Computed values

DFT-PBEsol predicts that In2NbVO8 (I-4) (remark: doubtful: the cell and its end members may not have kept one structure) has an alloy formation enthalpy from the I41/a parent compounds InVO4 and InNbO4 of -2.240 meV/atom.